Computed values

Task: estimate the PBEsol result for tetragonal Hf3PdAg2 [P4/mmm].
Answer: E_form -0.2 eV/atom